Computed values

Ba2CF12LiO3RbTh4 (Cmmm) by r2SCAN+rVV10 => net magnetic moment 0.0 μB/atom
magnesium orthogermanate (Imma) by HSE => calculated least direct gap 4.92 eV, calculated band gap with spin-orbit coupling 4.92 eV; vs expt.: Mg2GeO4 (spinel, Fd-3m): optical gap 5.1 eV (film, spectroscopic ellipsometry)
Ba2BeN2O2Si (Cmc2_1) by G0W0@r2SCAN => calculated band gap by G0W0 4.42 eV
CNTaTi (P6_3mc), (10-10) surface by r²SCAN => work function 3.8 eV